Computed values

Compound & Symmetry & Case & Theory & Result \\
\hline
alpha-Zr2N2S & - & (0001) slab, terminated by half a layer of S, with Zr beneath & r2SCAN & Δz of surface S (positive away from the slab center) -0.19 Å \\
epsilon-Ti2N & - & (001) slab, Ti2N-terminated, with Ti2N beneath & r2SCAN & Δz of surface Ti (positive away from the slab center) -0.11 Å; Δz of surface N (positive away from the slab center) -0.05 Å \\
Na2S2O6·2H2O & Pnma & (010) surface, ending in H over H (out of NaH), O, Na (out of NaH) and 2 O & r2SCAN & Δz of surface H (positive away from the slab center) -0.08 Å \\
Zn2MnTa2O8 & C2/c & (010) slab, terminated by 2 O, with Zn2MnO2 (out of Zn2MnTa2O2), 2 Ta (out of Zn2MnTa2O2) and 4 O beneath & r2SCAN+U & Δz of surface O (positive away from the slab center) -0.04 Å \\
CrNbO4 & C2/m & (010) slab, CrNbO4-terminated, with CrNbO4 beneath & r2SCAN+U & Δz of surface Nb (positive away from the slab center) -0.11 Å; Δz of surface Cr (positive away from the slab center) -0.04 Å \\
stannite Ag2CdSnS4 & - & (001) slab, terminated by half a layer of Ag, with 2 S beneath & r2SCAN+rVV10 & Δz of surface Ag (positive away from the slab center) -1.20 Å \\
BaMgGe & P4/nmm & (100) slab, BaMgGe-terminated, with BaMgGe beneath & r2SCAN & Δz of surface Ba (positive away from the slab center) 0.05 Å; Δz of surface Mg (positive away from the slab center) -0.08 Å; Δz of surface Ge (positive away from the slab center) -0.26 Å \\
C30H28CuN8O6S2 & P-1 & (1-11) slab, terminated by H (out of C2H2), with H (out of CH), O, half a layer of C4H6, H, C (out of CH), H, H2N, C2H (out of C2H2) and C beneath & r2SCAN+rVV10 & Δz of surface H (positive away from the slab center) 0.13 Å \\
NbCrP & Pnma & (100) slab, P-terminated, with Cr beneath & r2SCAN & Δz of surface P (positive away from the slab center) -0.02 Å \\
Ca3InP3 & Pnma & (101) slab, Ca-terminated, with Ca, P and P beneath & r2SCAN & Δz of surface Ca (positive away from the slab center) -0.43 Å \\
Ge3SeS2 & P21/m & (10-2) slab, Ge-terminated, with GeS beneath & r2SCAN+rVV10 & Δz of surface Ge (positive away from the slab center) -0.04 Å \\
Ti5Sn3 & P63/mcm & (0001) slab, terminated by half a layer of Ti, with Ti3Sn3 beneath & r2SCAN & Δz of surface Ti (positive away from the slab center) -0.16 Å \\
PbPo & Fm-3m & (111) surface, ending in half a plane of Pb over Po & r2SCAN+rVV10 & Δz of surface Pb (positive away from the slab center) -0.45 Å \\
Sr3Au4Sn4 & Immm & (114) slab, Au-terminated, with Au and Sn beneath & r2SCAN & Δz of surface Au (positive away from the slab center) -0.51 Å \\
PuRu3B2 & P6/mmm & (11-20) slab, terminated by half a layer of Ru, with PuRuB2 beneath & r2SCAN & Δz of surface Ru (positive away from the slab center) -0.20 Å \\
Bi3InMo2O12 & C2/c & (110) slab, O-terminated, with O, Mo, half a layer of O, O, O, Bi and Bi beneath & r2SCAN & Δz of surface O (positive away from the slab center) -0.21 Å \\
Li7Sn2 & Cmmm & (010) slab, Sn-terminated, with Li beneath & r2SCAN & Δz of surface Sn (positive away from the slab center) -0.14 Å \\
MoSi2-type Zr2Pd & - & (001) slab, terminated by half a layer of Pd, with Zr beneath & r2SCAN & Δz of surface Pd (positive away from the slab center) -0.34 Å \\
Y12Ni6Sn & Im-3 & (211) slab, Y-terminated, with half a layer of Y and Ni beneath & r2SCAN & Δz of surface Y (positive away from the slab center) -0.16 Å \\
Ba2ZnGe2OS6 & P-421m & (110) surface, ending in half a plane of Zn over 2 S & r2SCAN & Δz of surface Zn (positive away from the slab center) -1.14 Å \\
La3Ni4Si4 & Immm & (114) slab, Si-terminated, with Si and LaNi beneath & r2SCAN & Δz of surface Si (positive away from the slab center) -0.38 Å \\
SrV4O9 & P4/n & (001) surface, ending in Sr over 4 O and 4 V & r2SCAN+U & Δz of surface Sr (positive away from the slab center) -0.35 Å \\
Ba8CuIn2 & C2/m & (010) slab, Ba8CuIn2-terminated, with Ba8CuIn2 beneath & r2SCAN & Δz of surface Cu (positive away from the slab center) -0.82 Å; Δz of surface In (positive away from the slab center) -0.22 Å \\
K2MnF4 & I4/mmm & (001) surface, ending in F over K & r2SCAN+U & Δz of surface F (positive away from the slab center) -0.01 Å \\